First-principles data

bare β-Si3N4(0001), B atom (bonded to 4 H and B; 1.8 Å above the adsorbate-free surface's top heavy atom) of intact adsorbed B2H6, coverage 0.67 per nm² by r2SCAN+rVV10 (remark: the surface is metastable, as it has a lower form; at best metastable, as a reacted form is lower) → shortest bond length B-H 1.18 Å, longest bond length B-H 1.32 Å, bond length B-B 1.72 Å